According to r²SCAN, Sb at the Σ13 (431)[-111] symmetric tilt grain boundary in bcc Mo (substituting for Mo 3.5 Å from the boundary plane, one solute atom per 1.01 nm²) (remark: this method missed its lab check) has a segregation energy from a substitutional site in bulk Mo (negative if bound) of 0.08 eV.